A15 Cr3Rh (Pm-3n): calculated and measured properties

### Lattice constant a
| source | value | notes |
|---|---|---|
| r2SCAN | 4.587 Å | calculated |
| PBEsol | 4.573 Å | calculated |
| lab | 4.673 Å | A15 |
| lab | 4.656 Å | β A15, annealed at 1200 °C |
| lab | 4.674 Å | A15, annealed at 1020 C for 450 h |

### Band gap
| source | value | notes |
|---|---|---|
| PBEsol+DMFT | 0.00 eV | calculated |
| MS1 | 0.00 eV | calculated |
| AM05 | 0.00 eV | calculated |
| PBEsol | 0.00 eV | calculated |
| HSE06 | 0.00 eV | calculated |
| r2SCAN | 0.00 eV | calculated |
| MS0 | 0.00 eV | calculated |
| optB88-vdW | 0.00 eV | calculated |
| r²SCAN-L | 0.00 eV | calculated |
| LDA (VWN) | 0.00 eV | calculated |
| revTPSS | 0.00 eV | calculated |
| r²SCAN+SOC | 0.00 eV | calculated |
| LDA | 0.00 eV | calculated |
| HISS | 0.00 eV | calculated |
| lab | 0 eV | A15, a metal, no gap |